Calculated properties

Ni3Fe [I4/mmm], (100) surface, 5.3 Å film
functional: DFT-PBE
density of states within about 0.2 eV of the Fermi energy: 1.247 states/eV per atom
spin polarization P close to the Fermi level: -71.57 %
maximum spin magnetic moment on a single atom: 3.044 μ_B